First-principles data

[r2SCAN] alpha-AgGaO2 (R-3m): rms displacement along one axis (O, 0 K) = 5.1 pm, rms displacement along one axis (O, 300 K) = 7.4 pm, rms displacement along one axis (Ga, 0 K) = 3.6 pm, rms displacement along one axis (Ga, 300 K) = 6.8 pm, rms displacement along one axis (Ag, 0 K) = 3.9 pm, rms displacement along one axis (Ag, 300 K) = 8.9 pm